Computed values

Compound	Space group	Case	Functional	Remark	IP [eV]	experimental value
InGaS2	P63mc	sheet, 1 layer	DFT (LDA)	doubtful	6.70	-
CdZnO2	R3m	(11-20) surface, 3.4 Å film	PBE+D3(BJ)	-	5.50	-
Ga2SbBi	I-42d	(110) surface, 4.5 Å film	DFT-PBE	-	4.62	-
Si2AsP	Cm	sheet, 1 layer	vdW-DF-cx	doubtful	5.74	-
rhombohedral Ga₃Al₂P₅(11-20) surface	R3m, no. 160	5.8 Å slab	optB88-vdW	-	5.63	-
Sn2GeSi	C2/m	(110) surface, 6.1 Å film, hydrogen-capped	DFT-PBE	-	5.14	-
orthorhombic tridymite (silica)	C222₁, no. 20	(110) surface, 4.4 Å slab	DFT-PBEsol	-	8.36	SiO2 (amorphous): ionisation energy 9.4 eV
rhombohedral PbCdSSe(11-20) surface	R3m, no. 160	8.5 Å slab	DFT-PBE	-	5.29	-
monoclinic CaPbF₄(010) surface	P2₁/m, no. 11	3.8 Å slab	PBEsol+D3	-	6.97	-
rhombohedral BiSbSe₂Te	R3m, no. 160	freestanding sheet, layer count 3	TPSS	-	5.30	-
B1 silver chloride(001) surface	-	16.3 Å slab	r2SCAN+rVV10	-	5.69	AgCl (Fm-3m): ionisation energy 6 eV (photoemission threshold)
α-beryllium oxide(10-10) surface	-	7.0 Å slab	DFT (LDA)	-	7.13	-